First-principles data

We ran DFT-r2SCAN on the Σ13 (431)[-111] symmetric tilt grain boundary in rock-salt TiN and found that its minimum N-N internuclear distance is 2.56 Å, its shortest nitrogen-titanium distance is 1.92 Å and its minimum Ti-Ti internuclear distance is 2.61 Å.